Rb2GdScO4 (P2/c) by HSE06 hybrid DFT (remark: the magnetic order is undecided) → largest local moment 6.87 μB, net magnetization 0.00 T, energy advantage of parallel spin alignment over the best alternative arrangement -1 meV per magnetic atom
tetragonal Ba4PdSe5 (I4/m, #87) by HSE06 hybrid DFT (remark: the magnetic order is undecided) → largest local moment 1.01 μB, net magnetization 0.00 T
Cu4Ge3O8(AsO4) (Pmm2) by r2SCAN meta-GGA → largest local moment 0.55 μB, net magnetization 0.00 T, energy advantage of parallel spin alignment over the best alternative arrangement -10 meV per magnetic atom
orthorhombic Co3V2O8 (Cmce, #64) by r²SCAN+U → largest local moment 2.59 μB, net magnetization 0.73 T, energy advantage of parallel spin alignment over the best alternative arrangement 2 meV per magnetic atom
monoclinic MnTi2O6 (C2/m, #12) by r²SCAN+U → largest local moment 2.58 μB, net magnetization 0.00 T, energy advantage of parallel spin alignment over the best alternative arrangement -3 meV per magnetic atom
orthorhombic Ti2O3 (Fddd, #70) by r²SCAN+U → largest local moment 0.69 μB, net magnetization 0.00 T, energy advantage of parallel spin alignment over the best alternative arrangement -47 meV per magnetic atom
PaFeRu2 (I4/mmm) by r2SCAN meta-GGA → largest local moment 3.00 μB, net magnetization 0.60 T, magnitude of the spin polarization at the Fermi level 18 %
rhombohedral Gd2Te2Se (R-3m, #166) by r2SCAN meta-GGA → largest local moment 7.03 μB, net magnetization 0.00 T, energy advantage of parallel spin alignment over the best alternative arrangement -4 meV per magnetic atom
NiMoPS2 (P3m1) by r2SCAN meta-GGA (remark: the magnetic order is undecided) → largest local moment 0.15 μB, net magnetization 0.06 T, magnitude of the spin polarization at the Fermi level 23 %, energy advantage of parallel spin alignment over the best alternative arrangement 0.0 meV per magnetic atom
hexagonal LaNi5 (P6/mmm, #191) by DFT-LDA → largest local moment 0.08 μB, net magnetization 0.04 T, magnitude of the spin polarization at the Fermi level 3 %
rhombohedral Ca4La3CoMn7O24 (R3, #146) by HSE06 hybrid DFT → largest local moment 2.54 μB, net magnetization 0.08 T, energy advantage of parallel spin alignment over the best alternative arrangement -43 meV per magnetic atom
orthorhombic Ce4CuO9 (Fmmm, #69) by r2SCAN meta-GGA → largest local moment 0.56 μB, net magnetization 0.00 T, energy advantage of parallel spin alignment over the best alternative arrangement -11 meV per magnetic atom
monoclinic Ni9Al2O12 (C2/m, #12) by r²SCAN+U → largest local moment 1.65 μB, net magnetization 0.00 T, energy advantage of parallel spin alignment over the best alternative arrangement -78 meV per magnetic atom
Sc3Mg2Zr2Nb4Al9 (R3m) by r2SCAN meta-GGA → largest local moment 0.28 μB, net magnetization 0.04 T, magnitude of the spin polarization at the Fermi level 12 %, energy advantage of parallel spin alignment over the best alternative arrangement 13 meV per magnetic atom
trigonal Mn4Ni5Al3 (P3m1, #156) by r2SCAN meta-GGA → largest local moment 3.66 μB, net magnetization 0.80 T, magnitude of the spin polarization at the Fermi level 4 %, energy advantage of parallel spin alignment over the best alternative arrangement -30 meV per magnetic atom
Co7Al4Te2 (P4mm) by r2SCAN meta-GGA (remark: the magnetic order is undecided) → largest local moment 2.03 μB, net magnetization 0.28 T, magnitude of the spin polarization at the Fermi level 34 %
tetragonal V3Cu4 (I4/mmm, #139) by r2SCAN meta-GGA → largest local moment 1.33 μB, net magnetization 0.00 T, magnitude of the spin polarization at the Fermi level 0.00 %, energy advantage of parallel spin alignment over the best alternative arrangement -51 meV per magnetic atom
Zr3MoSi4O16 (Pmm2) by r2SCAN meta-GGA → largest local moment 1.20 μB, net magnetization 0.00 T, energy advantage of parallel spin alignment over the best alternative arrangement -3 meV per magnetic atom
FeIrGaGe (F-43m) by r2SCAN meta-GGA → largest local moment 2.43 μB, net magnetization 0.00 T, magnitude of the spin polarization at the Fermi level 0.00 %, energy advantage of parallel spin alignment over the best alternative arrangement -225 meV per magnetic atom
Hf2Co17 (R-3m) by r2SCAN meta-GGA → largest local moment 1.92 μB, net magnetization 1.42 T, magnitude of the spin polarization at the Fermi level 49 %, energy advantage of parallel spin alignment over the best alternative arrangement 98 meV per magnetic atom
cubic Co3ZnB (Pm-3m, #221) by r2SCAN meta-GGA → largest local moment 1.47 μB, net magnetization 0.90 T, magnitude of the spin polarization at the Fermi level 1 %, energy advantage of parallel spin alignment over the best alternative arrangement 17.8 meV per magnetic atom
Ba2FeTaO6 (P4/mmm) by r²SCAN+U → largest local moment 3.93 μB, net magnetization 0.00 T, energy advantage of parallel spin alignment over the best alternative arrangement -197 meV per magnetic atom
orthorhombic Mn5Rh4Au4Sn (Cmmm, #65) by r2SCAN meta-GGA → largest local moment 4.07 μB, net magnetization 0.00 T, magnitude of the spin polarization at the Fermi level 0.00 %, energy advantage of parallel spin alignment over the best alternative arrangement -5 meV per magnetic atom
ZrAl3-type MnPd3 by r2SCAN meta-GGA → largest local moment 4.20 μB, net magnetization 0.00 T, magnitude of the spin polarization at the Fermi level 0.00 %, energy advantage of parallel spin alignment over the best alternative arrangement -35 meV per magnetic atom; vs experiment: ordered moment 4.1 μB (tetragonal, for Mn, 77 K)